Q: What does DFT-r2SCAN give for a complex of antisite Si on the N sublattice and O replacing N (Si(N)–O(N)) in beta-silicon nitride (defect charge 0, N site with CN = 3, host d(N–Si) = 1.73–1.74 Å)?
A: The Bader atomic charge at a single Si site (distance to defect centre: 1.0 Å) is 0.92 e, the Bader atomic charge at a single Si site (distance to defect centre: 1.3 Å) is 1.68 e, the Bader atomic charge at a single Si site (distance to defect centre: 2.2 Å) is 1.82 e, the Bader atomic charge at a single Si site (distance to defect centre: 2.3 Å) is 3.04 e, the Bader atomic charge at a single N site (distance to defect centre: 2.6 Å) is -2.31 e and the Bader atomic charge at a single N site (distance to defect centre: 2.7 Å) is -2.31 e.

Q: What does r2SCAN on r2SCAN+rVV10 geometries give for a Si atom (bonded to N and 3 C) of intact adsorbed SiMe3(NMe2) on bare (0001) surface of α-Al2O3 (adsorbed at an areal density of 0.73/nm²)?
A: The Bader charge on Si in the ground state is 2.84 e, the Bader charge of Si with the core hole (hole charge included) is 2.04 e and the Bader electron gain ΔN of the adsorbate in response to core ionization (overestimates the transferred charge) is 0.08.

Task: estimate the r2SCAN on r2SCAN+rVV10 geometries result for a surface Si atom (bonded to 3 O, and to O of the adsorbate; 1.3 Å below the adsorbate-free surface's top heavy atom) beside reacted AlMe2(OiPr) (inserted into a surface Si-O bond) on dried amorphous SiO2, with strained, exposed Si and 1.4 free OH per nm² (coverage 0.69 per nm²) (remark: one small patch, and a learned potential made the glass; the surface is metastable, as it has a lower form; other products may be lower).
Answer: Bader charge on Si in the ground state 3.21 e and Bader charge of Si with the core hole (hole charge included) 3.43 e

Q: What does r2SCAN on r2SCAN+rVV10 geometries give for a surface Si atom (bonded to H and 3 Si, and to Ru of the adsorbate; 0.2 Å below the adsorbate-free surface's top heavy atom) beside the adsorbed product of the step Si-H* + Ru(EtCp)(dmpd) → Si-Ru(EtCp)* + Hdmpd (dmpd = 2,4-dimethylpentadienyl) on Si(100)-(2×1), with one H on each dimer atom (coverage 0.85 per nm²) (remark: the product may have lower forms)?
A: The Bader charge on Si in the ground state is 0.21 e and the Bader charge of Si with the core hole (hole charge included) is -1.04 e.

Task: estimate the r2SCAN on r2SCAN+rVV10 geometries result for a Si atom (in C3H9Si; bonded to 3 C, and to N of the surface) of the adsorbed product of the step SiMe3Cl → SiMe3* + Cl* on clean TiN(100) (adsorbed at an areal density of 0.86/nm²) (remark: the product may have lower forms).
Answer: Bader charge on Si in the ground state 2.83 e, Bader charge of Si with the core hole (hole charge included) 2.07 e and Bader electron gain ΔN of the adsorbate in response to core ionization (overestimates the transferred charge) 0.65

Q: What does DFT-r2SCAN give for Si substituting for Al at an IDB*-type inversion domain boundary on (10-10) in aluminum nitride (space group P63mc, no. 186) (in the q = +1 charge state)?
A: The Bader charge on Si at the site closest to the fault plane is 3.15 e, the d_NN(Si), site closest to fault plane is 1.768 Å, the Bader charge on Si in the bulk-like region far from the fault is 3.15 e and the Si nearest-neighbour distance far from the fault plane is 1.773 Å.

Q: What does r2SCAN on r2SCAN+rVV10 geometries give for a surface Si atom (bonded to H, 3 Co and 2 Si, and to Al of the adsorbate; level with the adsorbate-free surface's top heavy atom) beside reacted AlH3(NMe3) (split into C3H11AlN (on Co and Si) and H (on Co)) on bare CoSi2(111), ending in a Si-Co-Si trilayer (coverage 0.91 per nm²) (remark: other products may be lower)?
A: The Bader charge on Si in the ground state is 0.80 e and the Bader charge of Si with the core hole (hole charge included) is -0.23 e.

Task: estimate the DFT-r2SCAN result for Si migration by the interstitial mechanism in Nb (space group Im-3m).
Answer: net atomic charge of Si from Bader analysis, lowest-energy state -1.11 e, magnetic moment of the silicon atom in the minimum-energy configuration 0.0 Bohr magnetons, defect-induced volume change upon relaxation, lowest-energy state 21.0 Å³ and closest Si-Nb contact in the lowest-energy structure 2.32 Å

Q: What does r2SCAN on r2SCAN+rVV10 geometries give for a Si atom (in C6H16NSi; bonded to 2 H and N, and to 3 Cu of the surface) of reacted SiH3(NiPr2) (split into C6H16NSi (on Cu) and H (on Cu)) on adsorbate-free Cu(111) (adsorbed at an areal density of 1.14/nm²) (remark: other products may be lower)?
A: The Bader charge on Si in the ground state is 2.01 e, the Bader charge of Si with the core hole (hole charge included) is 1.20 e and the Bader electron gain ΔN of the adsorbate in response to core ionization (overestimates the transferred charge) is 1.02.

Q: What does r2SCAN on r2SCAN+rVV10 geometries give for a surface Si atom (bonded to H, Si and 4 Ti; level with the adsorbate-free surface's top heavy atom) beside reacted AsH3 (split into AsH2 (on Si and Ti) and H (on Si and Ti)) on bare, unpassivated (001) surface of the C54 polymorph of TiSi2 (adsorbed at an areal density of 0.64/nm²) (remark: the thin slab distorts; the surface is metastable, as it has a lower form; other products may be lower)?
A: The Bader charge on Si in the ground state is 0.00 e and the Bader charge of Si with the core hole (hole charge included) is -0.65 e.

Q: What does r2SCAN on r2SCAN+rVV10 geometries give for a Si atom (bonded to H and 3 C) of intact adsorbed SiHMe3 on a-HfO2 with OH coverage of 6.7 nm⁻² (adsorbed at an areal density of 0.84/nm²) (remark: one small patch, and a learned potential made the glass)?
A: The Bader charge on Si in the ground state is 2.76 e, the Bader charge of Si with the core hole (hole charge included) is 1.81 e and the Bader electron gain ΔN of the adsorbate in response to core ionization (overestimates the transferred charge) is 0.12.

Task: estimate the r2SCAN on r2SCAN+rVV10 geometries result for a surface Si atom (bonded to 4 Ni and Si, and to Si of the adsorbate; 0.2 Å above the adsorbate-free surface's top heavy atom) beside reacted SiMe3Cl (split into C3H9Si (on Si) and Cl (on Si)) on bare (010) surface of NiSi (space group Pnma, b < a and b < c) (adsorbed at an areal density of 0.89/nm²) (remark: the thin slab distorts; the surface is metastable, as it has a lower form; other products may be lower).
Answer: Bader charge on Si in the ground state 0.05 e and Bader charge of Si with the core hole (hole charge included) -0.84 e